First-principles data

NbSnSe4, isolated sheet; DFT (PBE); DOS near EF (about ±0.2 eV): 0.490 states/eV per atom
Pt (Fm-3m); rev-vdW-DF2; DOS near EF (about ±0.2 eV): 1.855 states/eV per atom; average vF: 4.134 10⁵ m/s
SnCd3Se2Te2 (C2/m, no. 12), lattice parameters set to SnGe3Se2Te2 values; DFT (PBEsol); DOS near EF (about ±0.2 eV): 0.135 states/eV per atom
Ti2CN (R-3m), on the lattice of Zr2CN; SCAN; DOS near EF (about ±0.2 eV): 0.451 states/eV per atom; average vF: 4.617 10⁵ m/s